{"formula": "HCHO* → CH₂* + O* step on an Ru(0001) slab with 3.1 Me-amd per nm² already adsorbed", "case": "1.59 nm² cell, Me-amd: N,N'-dimethylacetamidinate", "xc": "harmonic transition-state theory on rev-vdW-DF2", "remark": "this method missed its lab check on clean surfaces' barriers", "200 °C forward rate constant, log10(k/s⁻¹)": 3.7, "300 °C forward rate constant, log10(k/s⁻¹)": 5.3, "400 °C forward rate constant, log10(k/s⁻¹)": 6.5, "log10 of the reverse rate coefficient in s⁻¹ per surface site at 300 °C, for unit coverages of the reacting species": -4.7}
{"formula": "reaction Al(CH3CH(CH2)CH3)3* → Al(CH3CH(CH2)CH3)2* + CH3CH(CH2)CH3* on Al/Ni-terminated NiAl(110) precovered with 1.2 iPr-dad per nm²", "case": "1.64 nm² cell, iPr-dad: 1,4-diisopropyl-1,4-diazabutadiene", "xc": "harmonic transition-state theory on RPBE//rev-vdW-DF2", "remark": "may be too fast, as any rise to the separated fragments isn't counted; the reactant is unbound in this method, so this means little", "200 °C forward rate constant, log10(k/s⁻¹)": -2.0, "300 °C forward rate constant, log10(k/s⁻¹)": 0.2, "400 °C forward rate constant, log10(k/s⁻¹)": 1.8}